First-principles data

GGA-PBEsol predicts that the band of the symmetric N-C stretch of CH3 bonded to N (one mode per cell) at the reacting site before the step NMe2* → MeN=CH2* + H* (earlier: NMe2 is adsorbed alone) on bare Mo(110) (1.1 nm² cell) (remark: not checked against measurements) has an absolute IR intensity A per cell (E-field perpendicular to the surface) of 6.5 km/mol.